First-principles data

At the r2SCAN+rVV10 level, Pca2₁ ZrO2 with 3.12% Be on cation sites, compensated by vacancies on 1.56% of O sites ((001) film, biaxial strain ε = 0%, one quasi-random cation arrangement in a Zr31BeO63 cell) shows an effective coordination of Be atoms of 3.0, a d_mean(Be), bond length of 1.564 angstrom, an effective coordination of Zr atoms of 6.6, a d_mean(Zr), bond length of 2.141 angstrom, an effective coordination of O atoms of 3.3 and a d_mean(O), bond length of 2.114 angstrom. According to r2SCAN+rVV10, a B1-MgO/B1-BeO (001) superlattice (4 and 2 cation planes in turn, stress-free, space group Pmn21) (remark: not checked against measurements; the rock-salt cell is probably only metastable) has a Be-site ECoN of 3.6, a largest beryllium shift from the ideal position of 0.58 angstrom and a largest oxygen shift from the ideal position of 0.38 angstrom.